First-principles data

amorphous InGaZnO4 (cooled at 270 K/ps), O atom (neighbours Ga at 1.78 Å (which has 4 O), Ga at 1.79 Å (5 O)), defect-free, quenched sample 6, rearranged to a lower form, 1 eV broadening, energy scale calibrated to ZnO's measured peak
functional: r2SCAN with a full core hole
remark: such values missed their lab check; a learned potential made the glass
oxygen K-edge XAS onset (0.25 Mb cross-section threshold): 531.94 eV
normalized first moment of the O K-edge XAS spectrum over 528–548 eV: 538.48 eV
O K-edge XANES peak energy (peak 1 of 2): 534.6 eV
absorption peak position E_peak at the O K edge (peak 2 of 2): 537.7 eV